DFT results

At the HSE level, Si on N's site next to Ti on Si's site in beta-Si3N4 (P63/m) (charge +2, spin 3/2, on the N site with 3 Si at a mean 1.74 Å, about Cs symmetry, nucleus: N with 3 Si at 1.72 to 1.76 Å, 3.34 Å from the atom with the most spin, mean of 2 alike) (remark: the ground state is unsure) shows an isotropic ¹⁴N hyperfine coupling a of 5.09 MHz, an axial ¹⁴N hyperfine coupling b (A∥ = a + 2b) of 0.58 MHz, a quadrupole coupling eQVzz/h of ¹⁴N of -2.38 MHz, a field-gradient asymmetry η of 0.16, a net spin on the atom (in its Voronoi cell) of 0.040 electrons and a net s spin on the atom (in its PAW sphere) of 0.005 electrons.
At the DD-PBE0 on HSE06 geometries level, Mn replacing B in zinc-blende BN (charge -1, spin 5/2, about Td symmetry, nucleus: N with 4 B at 1.54 to 1.57 Å, 3.99 Å from the atom with the most spin, mean of 12 alike) shows an isotropic ¹⁴N hyperfine coupling a of 0.90 MHz, an axial ¹⁴N hyperfine coupling b (A∥ = a + 2b) of 0.16 MHz, a quadrupole coupling eQVzz/h of ¹⁴N of -0.54 MHz and a net spin on the atom (in its Voronoi cell) of 0.007 electrons.
At the DD-PBE0 on HSE06 geometries level, Au replacing Al in w-AlN (charge +1, spin 3/2, about C3v symmetry, nucleus: N with 3 Al at 1.89 to 1.90 Å and 1 Au at 2.12 Å, 2.12 Å from the atom with the most spin) shows an isotropic ¹⁴N hyperfine coupling a of 5.72 MHz, an axial ¹⁴N hyperfine coupling b (A∥ = a + 2b) of 5.66 MHz, a quadrupole coupling eQVzz/h of ¹⁴N of 4.05 MHz and a net spin on the atom (in its Voronoi cell) of 0.416 electrons.